Calculations on GeSi5N8 (F-43m) (-1.6% uniaxial strain along [111]) with GAM yield a mean atomic volume of 8.5 Å^3/atom.